At the GGA-PBE level, the rhombohedral Hf$_{2}$Zr$_{2}$CN$_{3}$ (11-20) surface (R3m, rhombohedral) (8.1 Å thick) shows an E$_{vac}$ − E$_{F}$ of 3.07 eV.